First-principles data

zinc blende carborundum(110) slab, 7.7 Å film, hydrogen-capped by r²SCAN+D3(BJ) → E_vac − E_VBM 5.34 eV
AuInSe2 in R3m, sheet, 1 layer by PBE+D3(BJ) (remark: doubtful: the k-points may have missed a band edge, or a crossing of bands) → E_vac − E_CBM 4.44 eV
rhombohedral lithium aluminum disulfide(11-20) slab in R3m, 3.8 Å film by PBE+D4 → E_vac − E_CBM 2.90 eV
FeCoB in Fmmm, (110) surface, 3.6 Å film by DFT-PBEsol → avg. NN distance rNN 1.959 Å, geometric slab thickness excluding atomic radii 2.452 Å, min. internuclear distance 1.829 Å